Calculated properties

| formula | space group | case | functional | remark | result |
|---|---|---|---|---|---|
| reduced-density amorphous InGaZnO₄ (ρ = 5.24 g cm⁻³) | - | Zn atom (bonded to 4 O; to 5 O without the defect; 2.61 Å from the defect) at an O vacancy holding one H (charge -1; as H on metal; the missing O was bonded to 2 Ga and 1 Zn; nearest metals Ga at 2.0 Å, Ga at 2.2 Å, In at 2.6 Å, Zn at 2.6 Å and Ga at 3.3 Å) | HSE06 on r2SCAN geometries | such values missed their lab check; a learned potential made the glass; it may ionize in a larger cell; metals trap two of the electrons, and in HSE06 such forms are almost never as stable as charge +1 | ⁶⁷Zn quadrupolar coupling constant C_Q 19.7 MHz |
| quartz (SiO₂) | P3₂21 | P_O, net spin 0 μB at charge +5 and 1 μB at charge +4 | HISS | it has rearranged away from the named sites; an unsure charge correction; such values missed their lab check | classical (Franck-Condon) emission energy for radiative electron capture at charge +5 3.83 eV; Franck-Condon photoionization energy for electron release from charge +4 8.93 eV; E_abs for hole photoemission to the valence band from q = +5 (vertical) 5.14 eV |